First-principles data

Calculations on rhombohedral ordered Ba<sub>2</sub>PtHf<sub>0.5</sub>Ti<sub>0.5</sub>O<sub>6</sub> in R-3m with r²SCAN+rVV10 yield a mass per unit volume of 8.55 g cm⁻³, an energy above the lowest-energy combination of other phases of 5 meV per atom and an E<sub>coh</sub> per atom of 6.03 eV atom⁻¹.
Calculations on tetragonal Sc<sub>2</sub>HfTe<sub>2</sub> in I4/mmm with r²SCAN+rVV10 yield a net magnetization of 0.00 μB/atom.
Calculations on Magnéli phase V<sub>4</sub>O<sub>7</sub> with HSE06 yield a net magnetization of 0.00 μB/atom.
With r²SCAN+rVV10, we obtain for LaTi3Bi4 in Fmmm a formation energy per atom of -0.57 eV atom⁻¹.